First-principles data

r2SCAN on r2SCAN+rVV10 geometries predicts that a C atom (in CH3Ga; bonded to 3 H and Ga) of the adsorbed product of the step O-H* + O-GaMe2* → (O)2GaMe* + CH4 (earlier: GaMe3 binds at O-H and loses Me as CH4) on amorphous InGaZnO4 with 6.9 OH groups/nm² (surface coverage 0.86 nm⁻²) (remark: one small patch, and a learned potential made the glass; the surface is metastable, as it has a lower form; the product may have lower forms) has an initial-state Bader charge of C (no core hole) of -0.47 e, a Bader charge of C with the core hole (hole charge included) of -1.22 e and an extra electrons in the adsorbate's Bader volumes with the core hole relative to the ground state (overestimate of charge transfer) of 0.24. r2SCAN+rVV10 gives Ir_1 on Mo(110) (remark: this method missed its lab check on metal adatoms) a ΔE_ads from the free atom (negative = exothermic) of -7.435 eV. DFT-LDA gives polar orthorhombic (Pca2_1) Hf0.5Zr0.5O2, Al on 6.25% of cation sites, Ce on 3.12% of cation sites, compensating O vacancies on 1.56% of O sites (relaxed lattice parameters and positions (zero stress), one Zr15Hf14Al2CeO63 SQS, no configurational averaging) (remark: not checked against measurements) a lattice constant a of 5.191 Å, a lattice parameter b of 4.991 Å and a c-axis lattice constant of 5.003 Å. r2SCAN-D4//PBE0-D3(BJ) gives the gas-phase reaction Se(OtBu)2 + NH3 → Se(NH2)(OtBu) + tBuOH (remark: not checked against measurements) a reaction enthalpy ΔHr at T = 298 K of 0.2 kJ/mol.